{"compound": "MgHfSb", "space_group": "Fmmm", "method": "MS-PBEl", "atomic volume [A^3/atom]": 22.9}
{"compound": "cubic BaF2", "space_group": "Fm-3m", "system": "Lu substituting for Ba, 1 in 8", "method": "PET-OMat-S (machine-learned potential)", "substitutional energy [eV]": 1.40}